First-principles data

compound  symmetry  system  theory  remark  result
beta-gallium(III) oxide  C2/m  gallium-site molybdenum (MoGa), Ga sublattice position coordinated by 4 O atoms, mean separation 1.84 Å, total spin magnetization 0 μB (charge state +3), 1 μB (charge state +2), metastable state of the +2 defect  DD-r2SCAN  such values missed their lab check  vertical emission energy if radiative (electron capture at charge +3) 1.97 eV; vertical photoionization energy (electron release from charge +2) 4.59 eV
Ru  P63/mmc  randomly placed Ta atoms on Ru sites, 6.2 per 100 lattice sites  r2SCAN on PBEsol geometries  -  density of states at the Fermi level 0.76 states/(eV atom)